Calculated properties

r²SCAN predicts that Ba6Y2Ti4O17 in P63/mmc has an ab-plane effective electron mass of 2.7 m_0.
r²SCAN+rVV10 gives Ca3CdBr6Cl2 in C2/m a b-axis electron effective mass of 0.41 m_0, a conduction-band effective mass along the bc-plane normal of 0.45 m_0 and a m_e*[001] of 0.99 m_0.
r²SCAN+rVV10 gives URb2Se3S in Immm, orthorhombic an electron effective mass m_e* along the a direction of 1.6 m_0 and a b-axis electron effective mass of 1.7 m_0.
r²SCAN+rVV10 predicts that NaSbI4 in C2/m, monoclinic has a b-axis electron effective mass of 0.18 m_0, an effective mass of electrons at an angle of 28° to [101] of 0.47 m_0 and an effective mass of electrons at an angle of 13° to [10−1] of 2.3 m_0.
r²SCAN+U predicts that MnCdSrF6 in P42nm, tetragonal has an ab-plane effective electron mass of 0.56 m_0 and a m_e*[001] of 0.53 m_0.
r²SCAN+rVV10 gives Al2GeBr8 in C2/m, monoclinic an effective electron mass at 14° to the a direction of 1.4 m_0, an electron m* at 14° relative to the a–b plane normal of 2.0 m_0 and a b-axis electron effective mass of 3.7 m_0.
r²SCAN gives EuCs2P2O7 in C2/c, monoclinic an electron m* at 14° relative to the a–b plane normal of 0.43 m_0, an effective electron mass at 14° to the a direction of 0.50 m_0 and a b-axis electron effective mass of 0.54 m_0.
r²SCAN+U predicts that K2Co3V2O10H2 in C2/m, monoclinic has a m_e*[001] of 8.8 m_0, a conduction-band effective mass along the bc-plane normal of 31 m_0 and a b-axis electron effective mass of 34 m_0.
r²SCAN+rVV10 gives ordered HfSe1.5S0.5 in Pmn21, orthorhombic a b-axis electron effective mass of 0.37 m_0, an electron effective mass m_e* along the a direction of 0.63 m_0 and a m_e*[001] of 24 m_0.
r²SCAN predicts that Cs2Sb4O11 in C2/m, monoclinic has an effective mass of electrons at an angle of 23° to [101] of 0.36 m_0, a b-axis electron effective mass of 0.38 m_0 and an effective mass of electrons at an angle of 27° to [10−1] of 0.45 m_0.
r²SCAN+U gives FrCeCl5 in Immm an electron effective mass m_e* along the a direction of 17 m_0.
r²SCAN+rVV10 gives PbSbF7 in P-1, triclinic a conduction-band effective mass at 10° to the b direction of 0.72 m_0, an effective electron mass at 8° to the a direction of 1.1 m_0 and an electron m* at 7° relative to the a–b plane normal of 2.9 m_0.